Simulation summary

DFT (r2SCAN) predicts that KCuPO4 (Cmce) has an elastic stiffness C11 of 112 GPa, an elastic stiffness C12 of 40.6 GPa, an elastic stiffness C13 of 36.9 GPa, an elastic stiffness C22 of 51.8 GPa, an elastic stiffness C23 of 21.1 GPa and an elastic stiffness C33 of 85.3 GPa.